Compound, Case, Method, Remark, Result
amorphous InGaZnO4 of low density (5.24 g/cm³), "O atom (bonded to 1 Ga and 2 Zn; to 2 Ga and 2 Zn without the defect; 1.70 Å from the defect) at an O vacancy holding one H (charge +1; as H on metal; the missing O was bonded to 1 Ga and 2 Zn; nearest metals Ga at 1.9 Å, Zn at 2.1 Å, Zn at 2.2 Å, Zn at 3.0 Å and Ga at 3.0 Å)", HSE06 on r2SCAN geometries, "such values missed their lab check; a learned potential made the glass; includes a lasting rearrangement of the glass; the sign means little, as η is near 1", ¹⁷O quadrupole coupling constant (C_Q) 4.44 MHz
a-SiO2 with a surface OH coverage of 4.1 per nm², "MoOF4 adsorbed on a full inhibitor layer of acetic acid (bound by AcOH + OH* → C2H3O2* + H2O; 3.4 per nm²), 1.45 nm² supercell, gas pressure 10 Pa", transition-state theory on ωB97M-V//r2SCAN+rVV10, not checked against measurements; one patch of a glass that a learned potential made; the slab has a lower form; with estimated vibrations, "log₁₀ of the equilibrium fractional surface coverage of the undissociated molecule at 400 °C, reactions excluded -5.6"